DFT results

YSeF [P-6m2, no. 187], La dopant on an Y site, 1 in 8 by r²SCAN-L → calculated max. energy gap near EF 1.724 eV, calculated occupied-unoccupied gap 1.724 eV
InTl4Br5(100) slab [I4/m, no. 87], 10.3 Å film by vdW-DF3-opt1 → ionisation energy 5.49 eV
TaMoS3Te [Pm], Cl substituting for S (site 1 of 6), 1 in 12 by MACE-MPA-0 (machine-learned potential) (remark: doubtful: it includes the strain energy of another functional's geometry) → ΔE_sub 0.39 eV
MnNbTaB4 [Imm2, no. 44], Zr dopant on a Ta site, 1 in 5 by DFT-PBEsol → a 3.058 angstrom, unit-cell parameter b 3.209 angstrom, cell parameter along the c axis 13.69 angstrom, average nearest-neighbor distance at the 7-coordinate dopant site 2.391 angstrom, change in average atomic volume 1.107 %
In2AuPd(110) slab [Fm-3m, no. 225], 9.4 Å film by DFT-HSE06 → work function Φ 4.39 eV
TbIr2Si2 [I4/mmm], (100) surface, 8.1 Å film by DFT-r2SCAN → DOS near EF (about ±0.2 eV) 0.670 states/eV per atom, spin polarization near the Fermi level -10.16 %, max. atomic spin moment ms 5.844 μB
Cu3CoTi4 [P4mm, no. 99], Mo dopant on a Ti site (site 1 of 3), 1 in 16 by DFT-r2SCAN → a 4.318 angstrom, cell parameter along the c axis 5.918 angstrom, average nearest-neighbor distance at the 14-coordinate dopant site 2.813 angstrom, change in average atomic volume -0.305 %
CrCsSe2 [R-3m, no. 166], Cl dopant on a Se site, 1 in 14 by r²SCAN+rVV10 (remark: doubtful: it includes the strain energy of another functional's geometry) → ΔE_sub -0.38 eV
Sc5Te3 [P-31m, no. 162], In dopant on a Sc site (5-fold site), 1 in 30 by r²SCAN+SOC → DOS near EF (about ±0.4 eV) 0.789 states/eV per atom
ordered Mg0.25Zn0.75O(100) slab [I4/mmm, no. 139], 6.4 Å film by DFT-r2SCAN → ionisation energy 4.91 eV
InBi3Se6(010) slab [P21/m, no. 11], 4.1 Å film by DFT (LDA) → EA 4.53 eV
Co2RhSc3Ge3(010) slab [Amm2, no. 38], 5.5 Å film by DFT-HSE06 → calculated energy gap 0.00 eV
Ti2TaMo3 [P4mm], (110) surface, 6.7 Å film by DFT-r2SCAN → DOS near EF (about ±0.2 eV) 0.919 states/eV per atom
D019 Co3Mo, Sb dopant on a Mo site, 1 in 6 by DFT-r2SCAN → a 5.078 angstrom, cell parameter along the c axis 4.112 angstrom, average nearest-neighbor distance at the 12-coordinate dopant site 2.580 angstrom, change in average atomic volume 1.178 %
Cu2Te [Cmcm], sheet, 1 layer by rVV10 → DOS near EF (about ±0.2 eV) 0.559 states/eV per atom
AgPdCaSi2(100) slab [I-4m2, no. 119], 6.3 Å film by rMS-RPBEl (remark: doubtful: it includes the strain energy of another functional's geometry) → E_surf 1.08 J m-2
In2Mg [I4/mmm, no. 139], neutral Mg antisite on the In site, 27-atom cell by DFT-PBEsol → average outward movement of the atoms coordinating the defect site -0.018 angstrom, greatest distance moved by any host atom 0.078 angstrom
Mg2ZrO4 [Fd-3m], neutral Mg vacancy, 28-atom cell by DFT-PBEsol → total magnetization of the cell 2 μB, max. atomic spin moment ms 0.281 μB
TlHCl2 [P21/m, no. 11], atomically thin sheet, 1 layer by SCAN+rVV10 → EA 3.49 eV
rhombohedral silver fulminate (AgNCO), Hg dopant on an Ag site, 1 in 6 by DFT-r2SCAN → cell parameter along the c axis 5.718 angstrom, average nearest-neighbor distance at the 2-coordinate dopant site 2.798 angstrom, change in average atomic volume -0.377 %
LiH2OCl [Pmma], N substituting for O, 1 in 8 by BLYP (remark: doubtful: it includes the strain energy of another functional's geometry) → ΔE_sub 4.47 eV
IrO3(11-20) slab [R-3c, no. 167], 7.2 Å film by DFT-HSE06 → calculated energy gap 0.00 eV
TiBr2 [C2/m, no. 12], atomically thin sheet, 1 layer by DFT (LDA) → EA 4.21 eV
Al2InP2Sb(100) slab [I-4m2, no. 119], 8.2 Å film by mBEEF → E_surf 0.70 J m-2